{"formula": "free pair of neutral iron and lead atoms", "case": "minimum-energy electronic state among those found", "xc": "scalar-relativistic r²SCAN", "highest occupied molecular orbital energy at a separation of 0.35 Å [eV]": -2.93, "highest occupied molecular orbital energy at a separation of 0.4 Å [eV]": -2.67, "highest occupied molecular orbital energy at a separation of 0.45 Å [eV]": -3.73, "highest occupied molecular orbital energy at a separation of 0.5 Å [eV]": -4.71, "highest occupied molecular orbital energy at a separation of 0.6 Å [eV]": -4.63, "highest occupied molecular orbital energy at a separation of 0.7 Å [eV]": -4.37}
{"formula": "free pair of neutral aluminum and iodine atoms", "case": "minimum-energy electronic state among those found", "xc": "scalar-relativistic r²SCAN", "highest occupied molecular orbital energy at a separation of 1.2 Å [eV]": -3.41, "highest occupied molecular orbital energy at a separation of 1.3 Å [eV]": -3.66, "highest occupied molecular orbital energy at a separation of 1.4 Å [eV]": -3.90, "highest occupied molecular orbital energy at a separation of 1.5 Å [eV]": -4.13, "highest occupied molecular orbital energy at a separation of 1.6 Å [eV]": -4.33, "highest occupied molecular orbital energy at a separation of 1.8 Å [eV]": -4.68}
{"formula": "free pair of neutral phosphorus and tellurium atoms", "case": "minimum-energy electronic state among those found", "xc": "scalar-relativistic r²SCAN", "highest occupied molecular orbital energy at a separation of 1.2 Å [eV]": -2.89, "highest occupied molecular orbital energy at a separation of 1.3 Å [eV]": -2.98, "highest occupied molecular orbital energy at a separation of 1.4 Å [eV]": -3.11, "highest occupied molecular orbital energy at a separation of 1.5 Å [eV]": -3.27, "highest occupied molecular orbital energy at a separation of 1.6 Å [eV]": -3.47, "highest occupied molecular orbital energy at a separation of 1.8 Å [eV]": -3.91}
{"formula": "free pair of neutral calcium and xenon atoms", "case": "minimum-energy electronic state among those found", "xc": "scalar-relativistic r²SCAN", "highest occupied molecular orbital energy at a separation of 1.2 Å [eV]": -2.86, "highest occupied molecular orbital energy at a separation of 1.3 Å [eV]": -2.79, "highest occupied molecular orbital energy at a separation of 1.4 Å [eV]": -2.85, "highest occupied molecular orbital energy at a separation of 1.5 Å [eV]": -2.79, "highest occupied molecular orbital energy at a separation of 1.6 Å [eV]": -2.96, "highest occupied molecular orbital energy at a separation of 1.8 Å [eV]": -3.00}
{"formula": "an isolated pair of neutral Mg and Sr atoms", "case": "lowest electronic state found", "xc": "scalar-relativistic r²SCAN", "highest occupied molecular orbital energy at a separation of 1.1 Å [eV]": -2.80, "highest occupied molecular orbital energy at a separation of 1.2 Å [eV]": -2.96, "highest occupied molecular orbital energy at a separation of 1.3 Å [eV]": -2.95, "highest occupied molecular orbital energy at a separation of 1.4 Å [eV]": -3.00, "highest occupied molecular orbital energy at a separation of 1.5 Å [eV]": -3.05, "highest occupied molecular orbital energy at a separation of 1.6 Å [eV]": -3.09}
{"formula": "an isolated pair of neutral Sb and Hf atoms", "case": "lowest electronic state found", "xc": "scalar-relativistic r²SCAN", "highest occupied molecular orbital energy at a separation of 0.9 Å [eV]": -5.06, "highest occupied molecular orbital energy at a separation of 1 Å [eV]": -4.30, "highest occupied molecular orbital energy at a separation of 1.1 Å [eV]": -4.90, "highest occupied molecular orbital energy at a separation of 1.2 Å [eV]": -4.94, "highest occupied molecular orbital energy at a separation of 1.3 Å [eV]": -4.46, "highest occupied molecular orbital energy at a separation of 1.4 Å [eV]": -3.86}
{"formula": "free pair of neutral rubidium and lead atoms", "case": "minimum-energy electronic state among those found", "xc": "scalar-relativistic r²SCAN", "highest occupied molecular orbital energy at a separation of 0.35 Å [eV]": -3.54, "highest occupied molecular orbital energy at a separation of 0.4 Å [eV]": -3.17, "highest occupied molecular orbital energy at a separation of 0.45 Å [eV]": -3.16, "highest occupied molecular orbital energy at a separation of 0.5 Å [eV]": -3.72, "highest occupied molecular orbital energy at a separation of 0.6 Å [eV]": -2.98, "highest occupied molecular orbital energy at a separation of 0.7 Å [eV]": -3.17}
{"formula": "an isolated pair of neutral He and Au atoms", "case": "lowest electronic state found", "xc": "scalar-relativistic r²SCAN", "highest occupied molecular orbital energy at a separation of 2.4 Å [eV]": -6.13, "highest occupied molecular orbital energy at a separation of 2.6 Å [eV]": -6.21, "highest occupied molecular orbital energy at a separation of 2.8 Å [eV]": -6.26}